Computed values

crystal & symmetry & case & method & remark & result \\
\hline
NiSi & Pnma & free-standing 1.28 nm thick (100) film, 20 atomic layers, both faces Si-terminated and cut 0.87 Å above the next Ni layer, 300 K, current along [001] & r2SCAN & not checked against measurements & ballistic-limit G/W 6.30 G₀/nm; ballistic conductance per unit cross-sectional area 0.382 ×10¹⁵ S/m²; Sharvin conductance per unit area relative to the bulk value 0.760; CRTA conductivity divided by the bulk value at identical τ 0.398 \\
cubic copper & Fm$\bar{3}$m, #225 & freestanding (111) thin film (t = 0.62 nm), 3-atomic-layer slab, ordered N adsorption on the top side at a coverage of 9 × 10¹⁴ atoms/cm², conduction along [1$\bar{2}$1] at 300 K & r2SCAN & not checked against measurements; the adsorbed layer is unstable against desorbing as molecules & ballistic-limit G/W 6.32 G₀/nm; ballistic conductance per unit cross-sectional area 0.790 ×10¹⁵ S/m²; Sharvin conductance per unit area relative to the bulk value 0.700; CRTA conductivity divided by the bulk value at identical τ 0.363; ballistic conductance ratio G/G$_{clean}$ (same crystallographic direction) 0.663 \\
hexagonal ruthenium & P6$_{3}$/mmc, #194 & freestanding (0001) thin film (t = 0.85 nm), number of atomic layers: 4, T: 300 K, transport axis: [1$\bar{1}$00] & r2SCAN & not checked against measurements & ballistic conductance per unit width at E − E$_{F}$ = -0.2 eV 19.9 G₀/nm; ballistic conductance per unit width at E − E$_{F}$ = -0.1 eV 19.3 G₀/nm; ballistic conductance per unit width at E − E$_{F}$ = +0.1 eV 19.3 G₀/nm; ballistic conductance per unit width at E − E$_{F}$ = +0.2 eV 17.2 G₀/nm \\
cubic niobium & Im$\bar{3}$m, #229 & freestanding (111) thin film (t = 0.67 nm), number of atomic layers: 7, T: 300 K, transport axis: [1$\bar{2}$1] & PBEsol on rescaled r²SCAN geometries & not checked against measurements; functionals differ widely on its moments & ballistic conductance per unit width at E − E$_{F}$ = -0.2 eV 7.13 G₀/nm; ballistic conductance per unit width at E − E$_{F}$ = -0.1 eV 5.56 G₀/nm; ballistic conductance per unit width at E − E$_{F}$ = +0.1 eV 6.35 G₀/nm; ballistic conductance per unit width at E − E$_{F}$ = +0.2 eV 6.47 G₀/nm \\
Al & Fm-3m & free-standing 1.79 nm thick (100) film, 9 atomic layers, 300 K, current along [001] & RPBE on rescaled r²SCAN geometries & not checked against measurements & ballistic-limit G/W 33.1 G₀/nm; ballistic conductance per unit cross-sectional area 1.40 ×10¹⁵ S/m²; Sharvin conductance per unit area relative to the bulk value 0.917; CRTA conductivity divided by the bulk value at identical τ 0.879 \\
cubic rhodium aluminide & Pm$\bar{3}$m, #221 & freestanding (110) thin film (t = 4 nm), number of atomic layers: 19, T: 300 K, transport axis: [001] & PBEsol on rescaled r²SCAN geometries & not checked against measurements & ballistic-limit G/W 25.0 G₀/nm; ballistic conductance per unit cross-sectional area 0.486 ×10¹⁵ S/m²; Sharvin conductance per unit area relative to the bulk value 1.01; CRTA conductivity divided by the bulk value at identical τ 0.871 \\
Rh & Fm-3m & free-standing 0.95 nm thick (100) film, 5 atomic layers, 300 K, current along [011] & RPBE on rescaled r²SCAN geometries & not checked against measurements & ballistic-limit G/W 21.5 G₀/nm; ballistic conductance per unit cross-sectional area 1.73 ×10¹⁵ S/m²; Sharvin conductance per unit area relative to the bulk value 0.766; CRTA conductivity divided by the bulk value at identical τ 0.578 \\
hexagonal tungsten carbide & P$\bar{6}$m2, #187 & freestanding (0001) thin film (t = 4.12 nm), 29-atomic-layer slab, W termination on both surfaces, 300 K, current ∥ [11$\bar{2}$0] & r2SCAN & not checked against measurements & ballistic-limit G/W 15.5 G₀/nm; ballistic conductance per unit cross-sectional area 0.292 ×10¹⁵ S/m²; Sharvin conductance per unit area relative to the bulk value 1.10; CRTA conductivity divided by the bulk value at identical τ 1.08 \\
cubic cobalt aluminide & Pm$\bar{3}$m, #221 & freestanding (110) thin film (t = 1.4 nm), number of atomic layers: 7, T: 300 K, transport axis: [001] & r²SCAN on rescaled PBEsol geometries & not checked against measurements & ballistic-limit G/W 10.9 G₀/nm; ballistic conductance per unit cross-sectional area 0.607 ×10¹⁵ S/m²; Sharvin conductance per unit area relative to the bulk value 1.46; CRTA conductivity divided by the bulk value at identical τ 1.07 \\
cubic ruthenium aluminide & Pm$\bar{3}$m, #221 & freestanding (111) thin film (t = 0.43 nm), 5-atomic-layer slab, Al termination on both surfaces, 300 K, current ∥ [10$\bar{1}$] & PBEsol + non-self-consistent spin-orbit coupling on rescaled r²SCAN geometries & not checked against measurements; functionals differ widely on its moments & ballistic conductance per unit width at E − E$_{F}$ = -0.2 eV 4.31 G₀/nm; ballistic conductance per unit width at E − E$_{F}$ = -0.1 eV 4.28 G₀/nm; ballistic conductance per unit width at E − E$_{F}$ = +0.1 eV 5.17 G₀/nm; ballistic conductance per unit width at E − E$_{F}$ = +0.2 eV 5.64 G₀/nm \\
cubic AlIr & Pm$\bar{3}$m, #221 & freestanding (110) thin film (t = 1.06 nm), number of atomic layers: 5, T: 300 K, transport axis: [001] & PBEsol + non-self-consistent spin-orbit coupling on rescaled r²SCAN geometries & not checked against measurements & ballistic-limit G/W 10.2 G₀/nm; ballistic conductance per unit cross-sectional area 0.745 ×10¹⁵ S/m²; Sharvin conductance per unit area relative to the bulk value 2.29; CRTA conductivity divided by the bulk value at identical τ 1.94 \\
TaN & P-6m2 & free-standing 1.01 nm thick (0001) film, 7 atomic layers, both faces Ta-terminated, 300 K, current along [11-20] & PBEsol on rescaled r²SCAN geometries & not checked against measurements; functionals differ widely on its moments & ballistic conductance per unit width at E − E$_{F}$ = -0.2 eV 10.5 G₀/nm; ballistic conductance per unit width at E − E$_{F}$ = -0.1 eV 10.0 G₀/nm; ballistic conductance per unit width at E − E$_{F}$ = +0.1 eV 7.25 G₀/nm; ballistic conductance per unit width at E − E$_{F}$ = +0.2 eV 5.79 G₀/nm \\
CoSi & P213 & free-standing 0.66 nm thick (100) film, 12 atomic layers, both faces Co/Si-terminated and cut 0.87 Å above the next Co/Si layer, 300 K, current along the more conductive in-plane <100> axis & RPBE on rescaled r²SCAN geometries & not checked against measurements; functionals differ widely on its moments; very sensitive to the Fermi level & ballistic conductance per unit width at E − E$_{F}$ = -0.2 eV 3.83 G₀/nm; ballistic conductance per unit width at E − E$_{F}$ = -0.1 eV 2.53 G₀/nm; ballistic conductance per unit width at E − E$_{F}$ = +0.1 eV 4.08 G₀/nm; ballistic conductance per unit width at E − E$_{F}$ = +0.2 eV 3.84 G₀/nm \\
Os & P63/mmc & free-standing 0.43 nm thick (0001) film, 2 atomic layers, 300 K, current along [1-100] & PBEsol + non-self-consistent spin-orbit coupling on rescaled r²SCAN geometries & not checked against measurements & ballistic-limit G/W 8.47 G₀/nm; ballistic conductance per unit cross-sectional area 1.53 ×10¹⁵ S/m²; Sharvin conductance per unit area relative to the bulk value 1.40; CRTA conductivity divided by the bulk value at identical τ 1.07 \\
cubic nickel monoaluminide & Pm$\bar{3}$m, #221 & freestanding (110) thin film (t = 0.61 nm), 3-atomic-layer slab, ordered N adsorption on the top side at a coverage of 8.6 × 10¹⁴ atoms/cm², conduction along [001] at 300 K & PBEsol on rescaled r²SCAN geometries & not checked against measurements & ballistic conductance per unit width at E − E$_{F}$ = -0.2 eV 5.19 G₀/nm; ballistic conductance per unit width at E − E$_{F}$ = -0.1 eV 4.73 G₀/nm; ballistic conductance per unit width at E − E$_{F}$ = +0.1 eV 6.49 G₀/nm; ballistic conductance per unit width at E − E$_{F}$ = +0.2 eV 6.29 G₀/nm \\
Ag & Fm-3m & free-standing 4.03 nm thick (111) film, 17 atomic layers, 300 K, current along [10-1] & r2SCAN & not checked against measurements & ballistic-limit G/W 46.3 G₀/nm; ballistic conductance per unit cross-sectional area 0.890 ×10¹⁵ S/m²; Sharvin conductance per unit area relative to the bulk value 0.981; CRTA conductivity divided by the bulk value at identical τ 0.941 \\